First-principles data

| Compound | Symmetry | Method | High-frequency dielectric constant ε∞ | Refr. index | n_max − n_min | Reflectance in the transparent region below the gap | Electronic polarizability αe [Å³ per formula unit] |
|---|---|---|---|---|---|---|---|
| monoclinic Fe2 H3 K1 Mo2 O10 | #12 | HSE06 | 3.28 | 1.81 | 0.103 | 0.083 | 23.0 |